First-principles data

Formula	Symmetry	Case	Theory	Remark	Relative energy ΔE with respect to the most favorable terrace site [eV]
Cu	Fm-3m	adsorbed atomic S on the (111) surface, unreconstructed, with the B step (close-packed, with a triangular microfacet), on the vicinal (332) surface with terraces 11.7 Å wide, one S per 7.6 Å of step, with S at the step, bonded to 2 Cu of the step's edge, 1 Cu of the step's foot and 2 Cu of the terrace	r2SCAN+rVV10 on rescaled PBEsol geometries	not checked against measurements	-0.30